Task: estimate the r2SCAN meta-GGA result for AgMoO2(AsO4) (P2_12_12_1).
Answer: energy of formation -1.4 eV per atom

Task: estimate the HSE06 hybrid DFT result for SrAlSiN3 (Cc).
Answer: computed band gap 4.6 eV